* the bcc Mo(110) / 12.5 Si atoms per nm² / bcc Mo(110) junction, listed from the bottom up, close-packed rows parallel: PBEsol (remark: the same calculation in r2SCAN missed its lab check; an idealized interface; the parted faces rebuild; a lower structure may exist) W_sep,min 3.90 J/m^2
* (21-32) twin interface in Os (hcp): PBEsol (remark: not checked against measurements) W_sep 6.03 J/m^2
* (105)[010] symmetric tilt grain boundary in WSi2 with the C11b structure: PBEsol (remark: not checked against measurements) W_sep 3.82 J/m^2
* the (201)[010] symmetric tilt grain boundary in θ-CuAl2: r2SCAN (remark: not checked against measurements) W_sep 2.42 J/m^2
* Σ17 (410) symmetric grain boundary with tilt axis [001] in fcc-Ag: r2SCAN (remark: not checked against measurements) W_sep 1.60 J/m^2
* Σ9 (114)[1-10] symmetric tilt grain boundary in bcc Ta: r2SCAN (remark: not checked against measurements; may depend on the cell's size) W_sep 4.51 J/m^2
* the Σ17 (410)[001] symmetric tilt grain boundary in CsCl-type RuAl: r2SCAN (remark: not checked against measurements; a lower structure may exist) W_sep 3.63 J/m^2
* the Σ5 (210)[001] symmetric tilt grain boundary in bcc W: r2SCAN (remark: not checked against measurements) W_sep 5.21 J/m^2
* Σ53 (720)[001] symmetric tilt grain boundary in fcc Rh: RPBE (remark: not checked against measurements) W_sep 3.05 J/m^2
* the Σ67 (337)[1-10] symmetric tilt grain boundary in fluorite CoSi2: PBEsol (remark: not checked against measurements; may include another fault beside the boundary; a lower structure may exist; may depend on the cell's size) W_sep 3.43 J/m^2
* the Σ37 (610)[001] symmetric tilt grain boundary in CsCl-type IrAl: PBEsol (remark: not checked against measurements) W_sep 4.38 J/m^2
* two MnP-type PtSi(010) electrodes joined by 7.5 F atoms per nm², listed in order from bottom to top, close-packed rows aligned in plane: RPBE (remark: the same calculation in r2SCAN missed its lab check; an idealized interface; the parted faces rebuild) W_sep,min 0.34 J/m^2